the reaction Mo(CH2CHCH2)Cp(CO)2* → Mo(cyclo[CCHCHCHCH])(CH2CHCH2)(CO)2* + H* on Mo(110) precovered with 4.6 H per nm² (in-plane cell area 1.75 nm²) was studied in rev-vdW-DF2 (remark: this method missed its lab check on clean surfaces' barriers; the barrier may be far too high, as the path may not begin at the reactant's lowest pose), where its Ea,app (from the gas-phase reactant) equals -4.04 eV and its difference in gas-referenced transition-state energy between the covered and clean surfaces (covered − clean) equals 0.18 eV.
the reaction Ru(acac)2(CO)2* → Ru(acac)(CO)2* + acac* on Ru(0001) precovered with 7.5 H per nm² (1.59 nm² cell, acac: acetylacetonate) was studied in optB88-vdW//rev-vdW-DF2 (remark: the same calculation in rev-vdW-DF2 missed its lab check on clean surfaces' barriers; any barrier to entering the layer is left out; the saddle is mainly another motion than the bond's breaking), where its Ea,app (from the gas-phase reactant) equals -1.83 eV.